{"compound": "Cs2Cu2HfSe4", "space_group": "C222", "method": "r2SCAN+rVV10", "shortest Cu–Se bond length [Å]": 2.49, "shortest Hf–Se bond length [Å]": 2.50, "shortest Cs–Se bond length [Å]": 3.66}
{"compound": "Ag2F5", "space_group": "P-1", "method": "DFT-r2SCAN", "shortest Ag–F bond length [Å]": 1.91}
{"compound": "Ga3Rh2Sc3Ge", "space_group": "P-62m", "method": "DFT-r2SCAN", "shortest Rh–Ga bond length [Å]": 2.59, "shortest Ga–Ge bond length [Å]": 2.65, "shortest Sc–Ge bond length [Å]": 2.80}
{"compound": "Ru4VTa5", "space_group": "P4/mmm", "method": "DFT-r2SCAN", "shortest Ta–Ru bond length [Å]": 2.67, "shortest Ta–V bond length [Å]": 2.68}
{"compound": "Al2Pt6B", "space_group": "Fm-3m", "method": "DFT-r2SCAN", "shortest Pt–B bond length [Å]": 2.06, "shortest Pt–Al bond length [Å]": 2.84}
{"compound": "V2FrCl8", "space_group": "C2/m", "method": "r2SCAN+U+rVV10", "shortest V–Cl bond length [Å]": 2.18, "shortest Fr–Cl bond length [Å]": 3.57}
{"compound": "Sn2Mg2CaSr", "space_group": "P-3m1", "method": "DFT-r2SCAN", "shortest Mg–Sn bond length [Å]": 2.87, "shortest Ca–Mg bond length [Å]": 3.24, "shortest Sr–Sn bond length [Å]": 3.58}
{"compound": "RbLiSi2O5", "space_group": "P21", "method": "DFT-r2SCAN", "shortest Si–O bond length [Å]": 1.57, "shortest Li–O bond length [Å]": 1.91, "shortest Rb–O bond length [Å]": 2.81}
{"compound": "Al6Co5", "space_group": "Immm", "method": "DFT-r2SCAN", "shortest Co–Al bond length [Å]": 2.43}
{"compound": "C5H8O5Zn", "space_group": "P21/c", "method": "r2SCAN+rVV10", "shortest H–O bond length [Å]": 0.98, "shortest H–C bond length [Å]": 1.09, "shortest C–O bond length [Å]": 1.25, "closest C–C contact distance [Å]": 1.52, "shortest Zn–O bond length [Å]": 1.97}
{"compound": "PbSrSe2", "space_group": "P4/mmm", "method": "r2SCAN+rVV10", "shortest Pb–Se bond length [Å]": 3.09, "shortest Sr–Se bond length [Å]": 3.09}
{"compound": "demartinite (KSF)", "method": "DFT-r2SCAN", "shortest Si–F bond length [Å]": 1.69, "shortest K–F bond length [Å]": 2.78}